{"formula": "the gas-phase reaction [Zn(NHMe)2]2 → 2 Zn(NHMe)2", "xc": "a collision-limit estimate on PBE0-D3(BJ)", "remark": "not checked against measurements", "log10 of an upper bound on the high-pressure rate constant in s⁻¹ (200 °C)": 3.3, "log10 of an upper bound on the high-pressure rate constant in s⁻¹ (300 °C)": 6.1, "log10 of an upper bound on the high-pressure rate constant in s⁻¹ (400 °C)": 8.1}
{"formula": "gas-phase reaction SbCl2(NiPr2) → SbCl2 + NiPr2", "xc": "a collision-limit estimate on CCSD(T)//PBE0-D3(BJ)", "remark": "not checked against measurements", "log10 of an upper bound on the high-pressure rate constant in s⁻¹ (200 °C)": -6.2, "log10 of an upper bound on the high-pressure rate constant in s⁻¹ (300 °C)": -1.6, "log10 of an upper bound on the high-pressure rate constant in s⁻¹ (400 °C)": 1.6}
{"formula": "gas-phase reaction SiH3Ph → SiH3 + Ph", "xc": "a collision-limit estimate on ωB97M(2)//PBE0-D3(BJ)", "remark": "not checked against measurements", "log10 of an upper bound on the high-pressure rate constant in s⁻¹ (200 °C)": -26.9, "log10 of an upper bound on the high-pressure rate constant in s⁻¹ (300 °C)": -18.9, "log10 of an upper bound on the high-pressure rate constant in s⁻¹ (400 °C)": -13.3}
{"formula": "gas-phase reaction InCl2(NEt2) → InCl(NEt2) + Cl", "xc": "a collision-limit estimate on ωB97M-V//PBE0-D3(BJ)", "remark": "not checked against measurements", "log10 of an upper bound on the high-pressure rate constant in s⁻¹ (200 °C)": -22.9, "log10 of an upper bound on the high-pressure rate constant in s⁻¹ (300 °C)": -15.9, "log10 of an upper bound on the high-pressure rate constant in s⁻¹ (400 °C)": -11.0}
{"formula": "gas-phase reaction InCl2(OMe) → InCl(OMe) + Cl", "xc": "a collision-limit estimate on CCSD(T)//PBE0-D3(BJ)", "remark": "not checked against measurements", "log10 of an upper bound on the high-pressure rate constant in s⁻¹ (200 °C)": -22.9, "log10 of an upper bound on the high-pressure rate constant in s⁻¹ (300 °C)": -15.9, "log10 of an upper bound on the high-pressure rate constant in s⁻¹ (400 °C)": -11.1}
{"formula": "gas-phase reaction Hf(NMe2)3(OH) → Hf(NMe2)2(OH) + NMe2", "xc": "a collision-limit estimate on r2SCAN-D4//PBE0-D3(BJ)", "remark": "not checked against measurements", "log10 of an upper bound on the high-pressure rate constant in s⁻¹ (200 °C)": -20.3, "log10 of an upper bound on the high-pressure rate constant in s⁻¹ (300 °C)": -13.4, "log10 of an upper bound on the high-pressure rate constant in s⁻¹ (400 °C)": -8.5}
{"formula": "the gas-phase reaction Zn(allyl)Me → ZnMe + allyl", "xc": "a collision-limit estimate on ωB97M(2)//PBE0-D3(BJ)", "remark": "not checked against measurements", "log10 of an upper bound on the high-pressure rate constant in s⁻¹ (200 °C)": -9.9, "log10 of an upper bound on the high-pressure rate constant in s⁻¹ (300 °C)": -5.1, "log10 of an upper bound on the high-pressure rate constant in s⁻¹ (400 °C)": -1.8}
{"formula": "gas-phase reaction In(triaz) → In + triaz", "case": "triaz: 1,3-diisopropyltriazenido", "xc": "a collision-limit estimate on CCSD(T)//PBE0-D3(BJ)", "remark": "not checked against measurements; spin-orbit coupling is treated only roughly; the program warned about an electronic state", "log10 of an upper bound on the high-pressure rate constant in s⁻¹ (200 °C)": -20.1, "log10 of an upper bound on the high-pressure rate constant in s⁻¹ (300 °C)": -13.6, "log10 of an upper bound on the high-pressure rate constant in s⁻¹ (400 °C)": -9.1}
{"formula": "gas-phase reaction SnCl3(OH) → SnCl2(OH) + Cl", "xc": "a collision-limit estimate on CCSD(T)//PBE0-D3(BJ)", "remark": "not checked against measurements", "log10 of an upper bound on the high-pressure rate constant in s⁻¹ (200 °C)": -21.8, "log10 of an upper bound on the high-pressure rate constant in s⁻¹ (300 °C)": -15.0, "log10 of an upper bound on the high-pressure rate constant in s⁻¹ (400 °C)": -10.2}
{"formula": "gas-phase reaction SeCl(OMe) → SeCl + OMe", "xc": "a collision-limit estimate on r2SCAN-D4//PBE0-D3(BJ)", "remark": "not checked against measurements", "log10 of an upper bound on the high-pressure rate constant in s⁻¹ (200 °C)": -6.0, "log10 of an upper bound on the high-pressure rate constant in s⁻¹ (300 °C)": -1.9, "log10 of an upper bound on the high-pressure rate constant in s⁻¹ (400 °C)": 1.0}
{"formula": "the gas-phase reaction Hf(SiCl3)Cl3 → HfCl3 + SiCl3", "xc": "a collision-limit estimate on CCSD(T)//PBE0-D3(BJ)", "remark": "not checked against measurements", "log10 of an upper bound on the high-pressure rate constant in s⁻¹ (200 °C)": -10.2, "log10 of an upper bound on the high-pressure rate constant in s⁻¹ (300 °C)": -5.0, "log10 of an upper bound on the high-pressure rate constant in s⁻¹ (400 °C)": -1.3}
{"formula": "gas-phase reaction Ge(vinyl)4 → Ge(vinyl)3 + vinyl", "xc": "a collision-limit estimate on CCSD(T)//PBE0-D3(BJ)", "remark": "not checked against measurements", "log10 of an upper bound on the high-pressure rate constant in s⁻¹ (200 °C)": -20.3, "log10 of an upper bound on the high-pressure rate constant in s⁻¹ (300 °C)": -13.4, "log10 of an upper bound on the high-pressure rate constant in s⁻¹ (400 °C)": -8.5}
{"formula": "gas-phase reaction P(NCO)3 → P(NCO)2 + NCO", "xc": "a collision-limit estimate on PBE0-D3(BJ)", "remark": "not checked against measurements", "log10 of an upper bound on the high-pressure rate constant in s⁻¹ (200 °C)": -19.4, "log10 of an upper bound on the high-pressure rate constant in s⁻¹ (300 °C)": -12.7, "log10 of an upper bound on the high-pressure rate constant in s⁻¹ (400 °C)": -8.0}
{"formula": "gas-phase reaction AlH2Et → AlHEt + H", "xc": "a collision-limit estimate on CCSD(T)//PBE0-D3(BJ)", "remark": "not checked against measurements", "log10 of an upper bound on the high-pressure rate constant in s⁻¹ (200 °C)": -22.6, "log10 of an upper bound on the high-pressure rate constant in s⁻¹ (300 °C)": -15.7, "log10 of an upper bound on the high-pressure rate constant in s⁻¹ (400 °C)": -10.9}
{"formula": "gas-phase reaction POCl3 → POCl2 + Cl", "xc": "a collision-limit estimate on CCSD(T)//PBE0-D3(BJ)", "remark": "not checked against measurements", "log10 of an upper bound on the high-pressure rate constant in s⁻¹ (200 °C)": -21.3, "log10 of an upper bound on the high-pressure rate constant in s⁻¹ (300 °C)": -14.5, "log10 of an upper bound on the high-pressure rate constant in s⁻¹ (400 °C)": -9.7}
{"formula": "gas-phase reaction In(C5Me5) → In + C5Me5", "xc": "a collision-limit estimate on PBE0-D3(BJ)", "remark": "not checked against measurements; spin-orbit coupling is treated only roughly", "log10 of an upper bound on the high-pressure rate constant in s⁻¹ (200 °C)": -11.3, "log10 of an upper bound on the high-pressure rate constant in s⁻¹ (300 °C)": -6.2, "log10 of an upper bound on the high-pressure rate constant in s⁻¹ (400 °C)": -2.7}